First-principles data

Compound & Symmetry & Case & Theory & Phonon thermal conductivity (κph) [W/(m K)] & Isotopically pure lattice thermal conductivity [W/(m K)] & Phonon thermal conductivity κph in grains of size 100 nm [W/(m K)] & Phonon thermal diffusivity [mm²/s] & Volumetric heat capacity at constant volume [MJ/(m³ K)] & Heat-capacity-weighted anharmonic phonon linewidth as a percentage of frequency \\
\hline
Ti2Ba5N6 & P-1 & at 300 K & r²SCAN & 1.3 & 1.3 & 1.1 & 0.73 & 1.74 & 3.5 \\